DFT results

## Hf2Ru4SnSi(113) in P4/mmm
DFT-r2SCAN results
surface formation energy: 2.41 J m⁻²